[DFT-HSE06] PdS2O7 in P63/m: calculated electronic band gap = 2.33 eV
[DFT-r2SCAN] Mg3InN3 in Pnma: formation energy from the elements = -0.66 eV per atom
[DFT-r2SCAN] VCoPd in I4mm, NSP calculation: volume per atom = 12.8 A^3/atom
[BSE on r2SCAN] kesterite Cu2ZnGeS4, element: S: E_CBM − E_peak for the first S K-edge XANES peak (BSE) = 0.6 eV, X-ray linear dichroism (XLD) at the sulfur K edge = 0.02 Mb
[DFT-r2SCAN] ScB in Pmmm: max. atomic moment = 0.74 Bohr magnetons, spontaneous magnetization = 0.00 T, Fermi-level spin polarization magnitude = 0.00 %, energy gain of the FM state over the most stable alternative spin configuration = -9 meV per magnetic atom
[DFT-r2SCAN] Ba2SiSb6 in P21/m: calculated density = 5.50 g/cm^3, energy above the lowest-energy combination of other phases = 124 meV per atom, cohesive energy of the solid = 3.16 eV per atom
[DFT-HSE06] K4CdSF4 in I4/mmm: calculated electronic band gap = 0.97 eV
[DFT-r2SCAN] Fe5B2Sb in I4/mcm: calculated density = 7.55 g/cm^3, energy above the lowest-energy combination of other phases = 164 meV per atom, cohesive energy of the solid = 4.80 eV per atom, N(E_F) = 0.41 per eV per atom
[DFT-r2SCAN] Ba2SmMgN3 in Cm: formation energy from the elements = -0.92 eV per atom
[r2SCAN+DMFT at 600 K with a fixed double counting, paramagnetic] orthorhombic MnCoSi, double counting: fixed, kelvin: 600: DMFT bandgap E_g in the PM phase = 0.0 eV, largest screened local moment along one axis from paramagnetic DMFT = 2.55 Bohr magnetons, largest DMFT instantaneous local moment m_inst along the spin quantisation axis = 2.98 Bohr magnetons
[r2SCAN+rVV10] Co2NiP in I-4: volume per atom = 10.6 A^3/atom
[r2SCAN+U] MnHf3Mo8O32 in R-3m (remark: the magnetic order is undecided): max. atomic moment = 2.48 Bohr magnetons, spontaneous magnetization = 0.03 T, energy gain of the FM state over the most stable alternative spin configuration = 0.0 meV per magnetic atom